First-principles data

compound	symmetry	system	theory	result
TlSc3(BO3)4	R32	-	DFT-r2SCAN	rms atomic displacement of thallium per Cartesian direction at 298 K 0.081 Å; rms atomic displacement of scandium per Cartesian direction at 298 K 0.068 Å; rms atomic displacement of boron per Cartesian direction at 298 K 0.075 Å; rms atomic displacement of oxygen per Cartesian direction at 298 K 0.090 Å
ordered Cd0.5Zn0.5Se	P-4m2	holes	r²SCAN with spin–orbit coupling	300 K Seebeck coefficient when doped to 1e+18 carriers per cubic centimeter 445 μV K⁻¹; 300 K Seebeck coefficient when doped to 1e+19 carriers per cubic centimeter 266 μV K⁻¹; 300 K Seebeck coefficient when doped to 1e+20 carriers per cubic centimeter 136 μV K⁻¹; 300 K Seebeck coefficient when doped to 1e+21 carriers per cubic centimeter 45 μV K⁻¹